Computed values

- dinickel silicide in Pnma, palladium diffusion via vacancies, on Ni's site, paired with a vacancy of Ni, axes b < a < c: PBEsol on r²SCAN geometries (remark: not checked against measurements; activation energies built on it missed their lab check) migration barrier (along [010]) 1.37 eV, upper bound on the migration barrier (within the (100) plane) 1.37 eV, upper bound on the migration barrier (in all three dimensions) 1.63 eV, top of the highest hop in which the guest moves (above the lowest guest-vacancy pair) 0.92 eV
- (101) surface of α-cristobalite SiO2 with 4.9 Q³ silanols/nm², band of the bend of OH bonded to Hf and Si (one mode per cell) at the reacting site after the step O-HfCl3* + HCOOH → O-HfCl2(O2CH)* + HCl (earlier: HfCl4 binds at O-H and loses Cl as HCl), 1.6 nm² cell: DFT-PBEsol (remark: such values missed their lab check in r2SCAN+rVV10; another conformer than in r2SCAN+rVV10; the product may have lower forms) harmonic wavenumber 1152 cm-1
- AlBr–Br bond-breaking step AlBr2* → AlBr* + Br* on Al-terminated D023-ZrAl3(110): rev-vdW-DF2 Al-Br distance in the transition state (breaking bond) 3.03 Å, magnitude of the transition state's imaginary frequency (rigid slab) 58 cm-1, net Bader charge on the adsorbate in the transition state -0.88 e, zero-point correction to the forward barrier -0.01 eV
- amorphous In-Ga oxide (In:Ga = 3:1), O atom (bonded to 4 In; 3.94 Å from the defect) at an O vacancy holding two H (charge +2; as one H on metal and a hydroxyl; the missing O was bonded to 3 In and 1 Ga; nearest metals Ga at 2.0 Å, In at 2.1 Å, In at 2.2 Å, In at 2.4 Å and In at 3.6 Å): DFT-r2SCAN (remark: not checked against measurements; a learned potential made the glass; without the cell's charged background, about 0.2 eV higher per unit of positive charge; with the core hole its sign may differ) initial-state O 1s binding-energy shift (relative to its element's mean in the defect-free film) 0.02 eV, initial-state O 1s binding-energy shift (relative to the same atom without the defect) 0.20 eV
- rutile titanium(IV) oxide in P4_2/mnm, complex of a gallium dopant on a titanium site and the hydrogen interstitial, charge 0, atom: Ga with 6 O at 1.94 to 2.03 Å, part of the defect: r²SCAN ΔSCF (remark: such values missed their lab check, which had only other elements) core-level Ga 2p binding-energy shift (relative to Ga on Ti's site at charge -1) 0.08 eV, initial-state part of the Ga 2p shift (relative to Ga on Ti's site at charge -1) 0.05 eV, final-state (screening) part of the Ga 2p shift (relative to Ga on Ti's site at charge -1) 0.03 eV
- ZrO2 (Pca2₁), (101) film at +2% biaxial strain, uniform polarization reversal with the polar and spacer layers swapping roles: DFT-PBEsol (remark: not checked against measurements) switching barrier 26.1 meV per formula unit, spontaneous polarization (half the charge switched along c) 48.3 μC/cm²
- reaction SiF3(N(CH3)(SiH3)) + HF = SiH3(NHCH3) + SiF4 (aqueous, as written), undissociated molecules at 1 mol/L in pure water, no explicit solvent: DLPNO-CCSD(T)/CBS//B3LYP-D4 plus ωB97M-V/SMD solvation (remark: checked against only a few measurements; the continuum hydrates HF too weakly) Gibbs energy of reaction at 25 °C -49.1 kJ/mol
- HfSiO4 in I41/amd, Al on Si's site next to Si on Hf's site, charge 0, spin 1/2, about C1 symmetry, nucleus: O with 1 Si at 1.63 Å and 2 Hf at 2.13 to 2.24 Å, 4.92 Å from the atom with the most spin: r²SCAN on HSE06 geometries (remark: a lower, rearranged state exists; in a test radical the isotropic part was over 25% off the all-electron value) isotropic ¹⁷O hyperfine coupling a -4.96 MHz, axial ¹⁷O hyperfine coupling b (A∥ = a + 2b) -3.90 MHz